* CsY2TlSe4 in P-6m2: LDA (remark: without LO-TO splitting) top zone-centre optical mode 232 cm⁻¹
* trigonal Al6 As1 P2 Sb3 in P3m1, biaxial ε_∥ = +3%, (112̄0) plane: r2SCAN (remark: without LO-TO splitting) top zone-centre optical mode 414 cm⁻¹
* V3Ni2 in I4/mmm, -1% uniaxial strain along [001]: PBEsol (remark: without LO-TO splitting) top zone-centre optical mode 323 cm⁻¹
* famatinite-type Cu₃AsSe₄, under +1.5% shear between [110] and [001]: PET-MAD-S 1.6 (machine-learned potential) (remark: without LO-TO splitting) top zone-centre optical mode 220 cm⁻¹
* cubic Cs1 F6 Fr1 Pb2 in Fm3̄m, -2.4% equibiaxial strain in (111), other strain components zero: HSE06 (remark: without LO-TO splitting) top zone-centre optical mode 446 cm⁻¹
* monoclinic Na1 O3 in P2₁, pressurized to 20 GPa: PBEsol (remark: without LO-TO splitting) top zone-centre optical mode 1108 cm⁻¹
* rhombohedral Ba1 I6 K2 Sn1 in R3, +0.8% axial strain in the [112̄0] direction: PBEsol (remark: without LO-TO splitting) top zone-centre optical mode 108 cm⁻¹
* ZrPtPdZn in F-43m: SevenNet-0 (machine-learned potential) (remark: without LO-TO splitting) top zone-centre optical mode 139 cm⁻¹
* trigonal Mo1 Se4 Ta2 Te2 in P3m1, -3.6% axial strain in the [112̄0] direction: rVV10 (remark: without LO-TO splitting) top zone-centre optical mode 271 cm⁻¹
* Mo3Rh in Fm-3m: BEEF-vdW (remark: without LO-TO splitting) top zone-centre optical mode 173 cm⁻¹
* TiZrSnS6 in Cm, +0.8% biaxial strain in the (001) plane: r2SCAN+D3(BJ) (remark: without LO-TO splitting) top zone-centre optical mode 362 cm⁻¹
* orthorhombic ordered NbAs₀.₂₅P₀.₇₅ in Pmm2, -4.5% equibiaxial strain in (001), other strain components zero: HSE06 (remark: without LO-TO splitting) top zone-centre optical mode 441 cm⁻¹
* trigonal Hg3 S2 Te1 in P3m1: PBEsol (remark: without LO-TO splitting) top zone-centre optical mode 268 cm⁻¹
* double perovskite NaLa₂TaO₆, under +2.25% shear between [010] and [100]: PBEsol (remark: without LO-TO splitting) top zone-centre optical mode 726 cm⁻¹
* orthorhombic Nb1 Pd2 in Immm: rev-vdW-DF2 (remark: without LO-TO splitting) top zone-centre optical mode 195 cm⁻¹
* tetragonal ordered HgSe₀.₄Te₀.₆ in I4̄m2: Stillinger-Weber (force field) (remark: without LO-TO splitting) top zone-centre optical mode 204 cm⁻¹
* orthorhombic Al1 As1 In4 P4 in Imm2, +3% equibiaxial strain in (010), other strain components zero: HSE06 (remark: without LO-TO splitting) top zone-centre optical mode 378 cm⁻¹
* tetragonal Te1 Y1 Zr1 in P4/nmm: MACE-MPA-0 (machine-learned potential) (remark: without LO-TO splitting) top zone-centre optical mode 187 cm⁻¹
* Hf2Ti2CN3 in Pmmm: PET-OMAD-S (machine-learned potential) (remark: without LO-TO splitting) top zone-centre optical mode 722 cm⁻¹
* trigonal Hf3 Se5 Te3 Ti1 in P3m1, pressurized to 8 GPa: r2SCAN+rVV10 (remark: without LO-TO splitting) top zone-centre optical mode 311 cm⁻¹
* trigonal C1 N1 Ta2 Zr2 in P3m1: PET-OMAD-S (machine-learned potential) (remark: without LO-TO splitting) top zone-centre optical mode 610 cm⁻¹
* cubic Ca1 F6 Rb2 Zn1 in Fm3̄m: PBEsol (remark: without LO-TO splitting) top zone-centre optical mode 487 cm⁻¹
* tetragonal Cu1 Ga2 Li1 Se4 in I4̄2m, +0.5% axial strain in the [100] direction: PET-OMAD-S (machine-learned potential) (remark: without LO-TO splitting) top zone-centre optical mode 385 cm⁻¹
* KHCl2 in R-3m: r2SCAN (remark: without LO-TO splitting) top zone-centre optical mode 811 cm⁻¹
* tetragonal Ge1 Mg1 P2 in I4̄2d: MACE-MPA-0 (machine-learned potential) (remark: without LO-TO splitting) top zone-centre optical mode 340 cm⁻¹
* AuPS2 in Cm, +2.4% uniaxial strain along [001], other dimensions held: r2SCAN+D3(BJ) (remark: without LO-TO splitting) top zone-centre optical mode 675 cm⁻¹
* Mg2Ti4CN in P-3m1: PBEsol (remark: without LO-TO splitting) top zone-centre optical mode 659 cm⁻¹
* CsInO2 in R3m: r2SCAN (remark: without LO-TO splitting) top zone-centre optical mode 459 cm⁻¹
* monoclinic Ba2 Br1 C1 I1 N2 in Cm: MACE-MPA-0+D3(BJ) (machine-learned potential) (remark: without LO-TO splitting) top zone-centre optical mode 2022 cm⁻¹
* TeS2 in R-3m, -3% biaxial strain in the (0001) plane, other dimensions held: rVV10 (remark: without LO-TO splitting) top zone-centre optical mode 296 cm⁻¹
* trigonal Cs1 F6 Tl1 Zr1 in P312: r2SCAN (remark: without LO-TO splitting) top zone-centre optical mode 563 cm⁻¹
* cubic C1 Si1 Y3 in Pm3̄m, in the Sc₃SiC lattice: PBEsol (remark: without LO-TO splitting) top zone-centre optical mode 622 cm⁻¹